{"compound": "a-InGaZnO4", "system": "O atom (bonded to 1 Ga and 3 Zn; 2.89 Å from the defect) at an O vacancy holding two H (charge +2; as one H on metal and a hydroxyl; the missing O was bonded to 3 In and 1 Ga; nearest metals In at 2.1 Å, In at 2.2 Å, Ga at 2.3 Å, In at 2.4 Å and Ga at 3.4 Å)", "method": "HSE06 on r²SCAN geometries", "remark": "such values missed their lab check; a learned potential made the glass; the sign means little, as η is near 1", "oxygen-17 quadrupolar coupling C_Q [MHz]": 4.07}
{"compound": "rutile-type TiO2 with 2 Si substituted for Ti per 8 formula units", "system": "SG Cm, 1 SQS cell, unstressed", "method": "r²SCAN+rVV10", "remark": "not checked against measurements", "mean distance between titanium and its coordinating neighbours [Å]": 1.941, "shortest nearest-neighbour bond length at Ti sites [Å]": 1.805, "effective number of nearest neighbors around Ti": 5.8, "largest deviation of Ti from its ideal lattice site [Å]": 0.19, "mean distance between silicon and its coordinating neighbours [Å]": 1.772, "shortest nearest-neighbour bond length at Si sites [Å]": 1.705}
{"compound": "gas-phase dissociative ionization e⁻ + ZrCp → Zr + Cp⁺ + 2 e⁻", "method": "PBE0-D3(BJ)//ωB97X-D3(BJ)", "remark": "not checked against measurements; a ground state's spin is unsure; an atom's spin-orbit lowering may be too small", "0 K thermochemical limit for the reaction [eV]": 12.69}
{"compound": "polar orthorhombic (Pca21) Hf0.5Zr0.5O2 with W on 6.25% of the cation sites and compensating vacancies on 3.12% of the cation sites", "system": "stress-free, one quasi-random Zr15Hf14W2O64 cell, single domain, axis 1 the long one and 3 along the polarization as counted from fluorite", "method": "r2SCAN meta-GGA", "remark": "not checked against measurements", "stiffness tensor element c44 [GPa]": 79, "stiffness tensor element c55 [GPa]": 73, "stiffness tensor element c66 [GPa]": 113}
{"compound": "amorphous In2O3", "system": "O atom (bonded to 3 In at 2.03 to 2.15 Å), defect-free, quenched sample 3", "method": "HSE06 on r²SCAN geometries", "remark": "such values missed their lab check; a learned potential made the glass", "oxygen-17 quadrupolar coupling C_Q [MHz]": 3.90}
{"compound": "SH_Te defect in free-standing single-layer 2H-MoTe2", "method": "rev-vdW-DF2", "remark": "not checked against measurements", "formation energy when neutral (from α-S, H2 gas and solid Te) [eV]": -0.14}
{"compound": "Al-site S in the Σ5 (310)/[001] symmetric tilt GB of RuAl with the CsCl structure", "system": "segregant areal density 1.18 nm^-2", "method": "r2SCAN meta-GGA", "remark": "not checked against measurements", "E_seg at the most stable site vs. the same site type in bulk RuAl (negative if bound) [eV]": -0.81}
{"compound": "Si0.5Ge0.5(100)(2×1) surface with one hydrogen atom bonded to each end of every dimer", "system": "surface Si atom (bonded to H and 2 Ge, and to O of the adsorbate; 0.3 Å above the adsorbate-free surface's top heavy atom) beside adsorbed atomic O, coverage = 0.82/nm2", "method": "r²SCAN on r²SCAN+rVV10 geometries", "remark": "one random arrangement of the alloy; a bond of the surface opens", "net Bader charge of the silicon atom in the ground state [e]": 1.74, "Bader charge on Si in the core-hole state, including the charge of the hole [e]": 0.97}